Calculated properties

We ran detailed balance with unit sticking on rev-vdW-DF2 on SiH$_{3}$CH$_{3}$(ads) on Si-terminated MoSi$_{2}$(112), tetragonal phase (remark: this method missed its lab check on binding energies) and found that its log10 of the desorption rate constant in s⁻¹ (200 °C) is 11.8, its log10 of the desorption rate constant in s⁻¹ (300 °C) is 12.2 and its log10 of the desorption rate constant in s⁻¹ (400 °C) is 12.4.
When an O atom (bonded to 2 In and 1 Ga; 3.21 Å from the defect) at interstitial H (charge -1; as H on metal; nearest metals Ga at 1.7 Å, Zn at 1.8 Å, Zn at 2.6 Å, In at 3.0 Å and Ga at 3.1 Å) in amorphous InGaZnO4 (cooled at 270 K/ps) is calculated with DFT-r2SCAN (remark: such values missed their lab check; a learned potential made the glass; usually not the lowest form at this charge), the quadrupole coupling C_Q of ¹⁷O is 5.14 MHz and the field-gradient asymmetry η is 0.82.
When a Cl atom (in Cl4Si2; bonded to Si, and to Ru of the surface; Cl-Si 2.21 Å, Cl-surface Ru 2.53 Å) of reacted Si2Cl6 (split into Cl4Si2 (on O and Ru) and 2 × Cl (on Ru)) on Ru(0001)-(2×2) with 0.25 ML of O in hcp sites (areal coverage of 0.99 per square nanometer) is calculated with PBEsol ΔSCF on r²SCAN+rVV10 geometries (remark: its lab check passed, but had no case like this; other products may be lower), the core-level Cl 2p3/2 binding energy (from the Fermi level, calibrated to one measured line) is 198.91 eV.
We ran ωB97M-V/SMD//B3LYP-D4 with no outer waters on HBr dissolved in water (singlet) and found that its intrinsic atomic orbital charge on the most negative donor atom is -0.18 e and its intrinsic atomic orbital charge on the most positive H is 0.179 e.
We ran transition-state theory on optB88-vdW//r²SCAN+rVV10 (no better than guessing on published processes) on the initial uptake of RuO4 after the inhibitor bis(dimethylamino)dimethylsilane (100 Pa; a layer with a one-molecule gap in each cell wherever it stays, which leaves SiOCH with none) on bare Cu(111) surface versus a methylated amorphous SiO$_{2}$ surface used to model SiOCH, with 2.8 Si-CH$_{3}$ and 1.4 OH per nm² (partial pressure of the precursor: 10 Pa) (remark: r2SCAN+rVV10 missed its lab check on sticking probabilities; first steps on ideal surfaces, not a film's selectivity; one patch of a glass that a learned potential made; the slab may have a lower form; this approach missed its lab check on selectivity; uptake on Cu(111) may be too high; uptake on SiOCH may be too low) and found that its log10 of the uptake rate on Cu(111) over that on SiOCH (150 °C) is 12.0, its log10 of the uptake rate on Cu(111) over that on SiOCH (250 °C) is 10.5 and its log10 of the uptake rate on Cu(111) over that on SiOCH (350 °C) is 9.5.
We ran r²SCAN+rVV10 on an F atom (bonded to Si of the surface; F-surface Si 1.65 Å) of reacted ClF3 (split into Cl (on Si) and 3 × F (on Si)) on Si0.5Ge0.5(100)-(2×1), with one H on each dimer atom (coverage 0.82 per nm²) (remark: one random arrangement of the alloy; other products may be lower) and found that its height above the adsorbate-free surface's top heavy atom is -1.9 Å.
We ran DFT-r2SCAN on a Zn atom (neighbours O at 1.88, 1.88 and 2.01 Å; nearest metal Zn at 2.91 Å; 1.94 Å from the defect) at an O vacancy (charge +2; the missing O was bonded to 1 Ga and 2 Zn; nearest metals Zn at 1.9 Å, Zn at 2.1 Å, Ga at 2.6 Å, Ga at 3.1 Å and Zn at 3.2 Å) in amorphous oxide with a metal composition of In:Ga:Zn = 1:1:2 (remark: such values missed their lab check; a learned potential made the glass) and found that its quadrupole coupling C_Q of ⁶⁷Zn is 45.3 MHz and its field-gradient asymmetry η is 0.69.
We ran r²SCAN+rVV10 with HSE06 band edges on B on W's site in 2H-WS2 in P63/mmc (remark: this method missed its lab check on levels) and found that its zero phonon line (electron capture at charge 0) is 1.13 eV, its relaxation energy (electron capture at charge 0) is 0.04 eV and its emission width at 300 K (electron capture at charge 0) is 0.11 eV.
We ran LAK on r²SCAN geometries on an O atom (bonded to 2 In and 2 Zn at 1.99 to 2.18 Å) (the lower in coupling of 2 such) in amorphous In-Zn oxide (In:Zn = 1:3) (defect-free, quenched sample 3) (remark: such values missed their lab check; a learned potential made the glass) and found that its quadrupole coupling C_Q of ¹⁷O is -1.78 MHz.
We ran DFT-r2SCAN on La4C2Cl5 in Immm (r2SCAN structure, axes a < b < c) (remark: without dispersion, so weakly bound layers or chains may lie too far apart) and found that its ballistic conductance per area (across the (111) plane) is 0.187 ×10¹⁵ S/m².
When the reaction Mo(CO)6 → Mo(CO)5* + CO* at a full inhibitor layer of hexanethiol (bound by HexSH → C6H13S* + ½ H2; 6.1 per nm²) on clean W(110) (in-plane cell area 1.48 nm², pressure of the gas 10 Pa) is calculated with transition-state theory on rev-vdW-DF2//r²SCAN+rVV10 (remark: not checked against measurements; from a constrained structure, not a true saddle; other bonds change too; the final products' energy is unknown; the inhibitors move aside, over an unknown barrier; the top may be a constrained point on the way into the layer; with estimated vibrations), the log10 of the net rate per site in s⁻¹, ignoring competing reactions (150 °C) is -38.6, the log10 of the net rate per site in s⁻¹, ignoring competing reactions (250 °C) is -31.8 and the log10 of the net rate per site in s⁻¹, ignoring competing reactions (350 °C) is -27.0.
When NO* dissociation to N* and O* on the Ir(211) surface is calculated with RPBE//rev-vdW-DF2 (remark: not checked against measurements), the reaction energy (each species adsorbed separately) is -1.03 eV.
When polar orthorhombic (Pca21) Hf$_{0.5}$Zr$_{0.5}$O$_{2}$ (epitaxially strained to the (001) plane of the polar phase at -1% biaxial strain, in its own lowest-energy orientation, single Hf$_{16}$Zr$_{16}$O$_{64}$ SQS) is calculated with HSE06 on r²SCAN+rVV10 geometries (remark: not checked against measurements), the energy relative to the polar Pca21 film is 0.0 meV per formula unit.
We ran r²SCAN ΔSCF on HSE06 geometries on an added N atom (bonded to 2 Al at 1.86 to 1.91 Å, 1 Ga at 1.95 Å and 1 Zn at 1.99 Å; 1.3 Å into the amorphous Al2O3 from the interface) at an O vacancy with 2 N in place of 2 O beside it (charge +2; 1.2 Å into the amorphous Al2O3 from the interface) in a stack of a-Al$_{2}$O$_{3}$ on a-InGaZn$_{4}$O$_{7}$ (remark: atoms' shifts narrowly missed their lab check; one small model of the interface; includes a wider rearrangement of the stack) and found that its core-level N 1s binding energy (from the valence band maximum of amorphous InGaZn4O7, calibrated to one measured line) is 395.52 eV.
We ran BEEF-vdW on rev-vdW-DF2 geometries on an ordered monolayer of the thiol C6H6S (R-SH → RS* + ½ H2, R = phenyl) on bare Cu(111) (3.64 molecules per nm², 1 per cell) (remark: not checked against measurements; without the metal adatoms that real thiolates bind) and found that its reaction energy per molecule (from the uncoated surface and the gas, negative if favourable) is -0.96 eV.
When the recoil ejection of F from the surface of Si(111) with a monolayer of F in on-top sites (one per top-layer Si) (outermost F atom with 1 F-Si bond to the surface, recoil along the outward surface normal, 1.15 nm² cell, 0 K) is calculated with r²SCAN molecular dynamics (remark: not checked against measurements), the outward kinetic energy left to the F once it has escaped (estimated after a recoil of 6.78 eV) is 0.16 eV and the outward kinetic energy left to the F once it has escaped (estimated after a recoil of 8.312 eV) is 1.99 eV.